Computed values

With r2SCAN+rVV10, we obtain for hexagonal Si3N4(10-10) on a hexagonal Ti(0001) substrate, which rearranged (remark: this method missed its lab check) a film material's bulk k-value (static, out-of-plane) of 7.77 and a bulk electronic dielectric constant of the film material normal to the interface of 4.01.
With r2SCAN+rVV10, we obtain for cubic C(100) on a cubic VN(100) substrate (remark: this method missed its lab check) a film material's bulk k-value (static, out-of-plane) of 5.79 and a bulk electronic dielectric constant of the film material normal to the interface of 5.79.